Calculated properties

The band of the Si-O stretch of OH bonded to Si (mixed with the bend of OH bonded to Si; motion of the slab's own bonds; 8 modes per cell) at the reacting site before the step O-H* + HfBr4 → O-HfBr3* + HBr on SiO2(101) (α-cristobalite, 4.9 single silanols/nm²) (1.6 nm² cell) was studied in DFT-PBEsol (remark: such values missed their lab check in r2SCAN+rVV10), where its harmonic wavenumber (intensity-weighted mean) equals 910 cm-1.